Simulation summary

## V_O with NH added near the interface of m-HfO2(001) on a-SiO2, z = 0.7 Å into m-HfO2, with z = 0 at interface 1
HSE06 results
remark: one site in one model; a metastable level; this method missed its lab check
transition level above valence band of monoclinic HfO2 (+2/+1): 2.26 eV
transition level above valence band of monoclinic HfO2 (+1/0): 2.10 eV
transition level above valence band of monoclinic HfO2 (0/-1): 5.15 eV